Simulation summary

| crystal | space group | case | method | remark | result |
|---|---|---|---|---|---|
| InAl3Au4Ti4 | No. 44 | - | SevenNet-0 (machine-learned potential) | - | E_form -0.48 eV per atom |
| SnSb$_2$Te$_4$ | R$\bar{3}$m | substitutional Re impurity at the Sn site, sublattice concentration 1/4 | rVV10 | - | computed highest occupied to lowest unoccupied eigenvalue gap 0.000 eV |
| VMo3SeTe7 | No. 156 | Br_Te center (site 6 of 7), 1 in 21 | rVV10 | - | total magnetization of the cell 1.929 μB; largest atomic spin magnetic moment 0.660 μB |
| BiSc3S6 | No. 11 | - | PET-MAD-S 1.6 (machine-learned potential) | - | lowest zone-centre optic mode frequency (negative when imaginary) 33.94 cm^-1 |
| GaLa3O(110) surface | No. 123 | 10.7 Å film | DFT-LDA | doubtful: it includes the strain energy of another functional's geometry | surface energy σ 0.87 J/m² |
| Ga3AuPd2Mg3 | No. 189 | Mg_Pd⁰ center, 27-atom cell, from the pure elements | DFT (PBEsol) | - | defect formation energy 1.59 eV |
| NbW2ReSe8 | Imm2 | neutral Re-on-Se antisite (site 1 of 4), 24-atom cell | r2SCAN+rVV10 | - | mean radial shift ⟨Δr⟩ of the defect's first neighbours (negative if inward) -0.045 Å; max. displacement of host atoms 0.100 Å |
| MoW3Ta2N6 | No. 156 | V_Mo⁰ center, 48-atom cell, from the pure elements | PET-OMat-S (machine-learned potential) | - | defect formation energy 1.32 eV |
| Ga5RhZr3 | No. 157 | Ga_Zr⁰ center, 27-atom cell | DFT (PBEsol) | - | mean density of states in a window of roughly ±0.4 eV centred on E_F 0.429 states/eV per atom |
| ordered Mg3Ga0.5Al0.5 | No. 123 | Ga_Al⁰ center, 64-atom cell | vdW-DF-cx | doubtful | mean density of states in a window of roughly ±0.4 eV centred on E_F 0.378 states/eV per atom |
| Y4InS2 | P21/m | Ge substituting for In, 1 in 4 | r2SCAN meta-GGA | - | lattice constant a 3.960 Å; length of lattice vector b 13.44 Å; lattice parameter c 6.818 Å; average of the 6 shortest interatomic distances from the doping site 3.006 Å; volumetric strain based on volume per atom -1.368 % |
| GaCu4Y5 | No. 123 | - | HSE06 hybrid DFT | - | mean density of states in a window of roughly ±0.2 eV centred on E_F 0.495 states/eV per atom |